IrCu [C2/m] by SevenNet-l3i5 (machine-learned potential) → ΔHf 0.42 eV per atom
Pb2SnRuO6 [P4/mmm], at 9 GPa by GGA-PBEsol (remark: doubtful) → maximum atom-resolved spin moment 0.691 μB
Ta₂WMoSi₈ [Cmm2], under biaxial strain of -3% in the (100) plane, other dimensions fixed by GGA-PBE → calculated bandgap energy 0.00 eV
1T-NbTe2 [P-3m1], +3% biaxial strain in the (0001) plane by PBE+D3(BJ) → electronic DOS in a window of about ±0.2 eV centered on the Fermi energy 0.689 states/eV per atom, mean carrier speed at the Fermi energy 4.189 10⁵ m/s, energy relative to the unstrained structure 17.28 meV per atom, average in-plane stress (tensile positive) 3.506 GPa
FeTeSe [Pmn2₁], +0.75% uniaxial deformation along [010] by PET-OMat-S (machine-learned potential) (remark: without LO-TO splitting) → highest Γ-point phonon frequency 273 cm^-1
GeSn₅ [P3m1], -4.5% uniaxial deformation along [0001] by GGA-PBEsol → V/N 32.1 Å^3/atom
Ba₃Fe₂WO₉ [P6₃mc] by r²SCAN → magnetic moment 0.00 Bohr magnetons per atom
zinc-blende InP [F-43m], +2% biaxial strain in the (001) plane, other dimensions held by GGA-PBE → energy relative to the unstrained structure 8.286 meV per atom, average in-plane stress (tensile positive) 2.419 GPa
Na₂Si₂O₅ [P4/mmm], under biaxial strain of +1% in the (100) plane, other dimensions fixed by MACE-MPA-0+D3(BJ) (machine-learned potential) → energy relative to the unstrained structure 1.743 meV per atom, average in-plane stress (tensile positive) 2.831 GPa
Mo₄SeS₇ [Cm], under biaxial strain of +2.25% in the (001) plane, other dimensions fixed by PBE+D3(BJ) → mean distance to the closest neighbouring atom 2.410 Å, minimum first-shell coordination distance d_min of Se 2.525 Å, longest Se bond length in the first coordination shell 2.534 Å
rock-salt SrS [Fm-3m], +1.2% biaxial strain in the (110) plane by PBE+D3 → calculated smallest direct gap 3.300 eV [experimental value: unstrained SrS (NaCl type, Fm-3m): smallest direct gap 4.83 eV (single crystal, 2 K, direct gap at X point)]
WVN₂ [P3m1], +5.4% shear, axes [11̄00] and [112̄0] by revPBE → calculated bandgap energy 0.00 eV
TaMnFe [Amm2], -1% uniaxial deformation along [100] by GGA-PBEsol → magnetic moment 0.03 Bohr magnetons per atom
SnSiSe₄ [C2], ε_biax = -0.5% in the (001) plane by HSE06@PBE → calculated bandgap energy 1.80 eV
Pb₂ZrTiO₆ [Amm2] by GGA-PBE → longest Pb bond length in the first coordination shell 3.029 Å
Hf2Y [R-3m] by LAK → calculated bandgap energy 0.00 eV